Simulation summary

| Crystal | Symmetry | System | Method | Remark | Ionization energy [eV] |
|---|---|---|---|---|---|
| (101)-oriented Cu2ZrF8 surface | I422 | 14.1 Å film | HISS | - | 11.4 |
| (010)-oriented SrCa5Se6 surface | C2/m | 6.3 Å film | PBEsol | - | 4.0 |
| (010)-oriented ZnSnPSb surface | Cc | 12.7 Å film | PBEsol | - | 4.7 |
| Mg2Pb3S3Se2 | R3m | (11-20) surface, 4.0 Å film | TASK | - | 5.4 |
| Hf2SnS6 | P-31m | sheet, 1 layer | r²SCAN+D3(BJ) | - | 6.9 |
| ZnBr2 | - | neutral Zn-on-Br antisite in a sheet, 36-atom cell | HISS | doubtful | 5.8 |
| (010)-oriented Ga4AlAsSb4 surface | Cm | 4.3 Å film | HISS | - | 5.6 |
| Ge2STe | Pmc21 | sheet, 1 layer | HISS | - | 4.7 |
| (100)-oriented CaPtH4 surface | Immm | 5.8 Å film | PBEsol | - | 4.9 |
| (010)-oriented KTl2Br3 surface | Immm | 9.8 Å film | HSE06 | - | 6.1 |
| SrWO4 | Cmc21 | (110) surface, 11.2 Å film | BEEF-vdW | - | 6.3 |
| BiSeBr | - | sheet | HISS | doubtful | 7.0 |
| (010)-oriented BaAs3 surface | P21/c | 7.8 Å film | EV93 | - | 3.5 |
| (10-10)-oriented Pb2SnS2Te surface | P-3m1 | 3.7 Å film | HSE06 | doubtful: the cell's symmetry or starting geometry may have kept it from a lower structure | 4.2 |
| (100)-oriented Cd2SnSiAs4 surface | I-4 | 14.9 Å film | r2SCAN | - | 4.9 |
| calcium iodide | R-3m | sheet, 1 layer | r²SCAN+rVV10 | - | 7.1 |